1. fluorinated monoclinic ZrO2(-111), with 18.0 F per nm², ligand transfer F* + HBr → Br* + HF, which hands Br to a top Zr atom (originally bonded to 5 F and 3 O), 1.33 nm² cell: HSE06-D3(BJ)//r²SCAN+rVV10 (remark: not checked against measurements; the ligand ends on another atom; the starting site has a lower form; the surface is metastable, as it has a lower form) overall reaction energy, separated reactants to separated products 0.13 eV